First-principles data

With WC, we obtain for Hf2MoSi8Zr [#21] a computed band gap of 0.00 eV.